1. FeMoWNb (space group Imm2, no. 44): DFT-PBEsol density of states within about 0.4 eV of the Fermi level 0.836 states/eV per atom, spin polarisation near the Fermi level 36.37 %, highest zone-centre vibration of the computed cell 251.8 cm⁻¹, largest spin moment on one atom 1.236 μB
2. Al4IrCoTi4 (space group P-1, no. 2): DFT-HSE06 density of states within about 0.4 eV of the Fermi level 0.411 states/eV per atom, spin polarisation near the Fermi level 7.32 %, largest spin moment on one atom 1.794 μB
3. Pt2CoHf (space group P4/mmm, no. 123): optB88-vdW density of states within about 0.4 eV of the Fermi level 0.638 states/eV per atom, spin polarisation near the Fermi level -56.64 %, largest spin moment on one atom 0.824 μB
4. AgAu3 (space group Cmmm, no. 65): HSE12s density of states within about 0.4 eV of the Fermi level 0.253 states/eV per atom
5. HfTi2V6Mn3 (space group Immm), -3.6% biaxial strain in the (001) plane: r2SCAN+rVV10+SOC density of states within about 0.4 eV of the Fermi level 0.958 states/eV per atom
6. RhPtB2 (space group F222, no. 22): DFT-r2SCAN density of states within about 0.4 eV of the Fermi level 0.444 states/eV per atom, highest zone-centre vibration of the computed cell 796.2 cm⁻¹
7. NbHfO4 (space group I41md, no. 109): OFR2 density of states within about 0.4 eV of the Fermi level 0.516 states/eV per atom
8. Al6Zn4AgMg (space group C2/m, no. 12): AM05 density of states within about 0.4 eV of the Fermi level 0.321 states/eV per atom